We ran HISS on a V_O–2F complex near the o-HfO₂(100)/a-SiO₂ interface (in o-HfO₂, 0.3 Å away from interface 1) (remark: one site in one model; involves a charge at which the stack's own anions bond to each other; the same calculation in HSE06 missed its lab check) and found that its E(+2/0) − E_v, orthorhombic HfO₂ is 2.03 eV.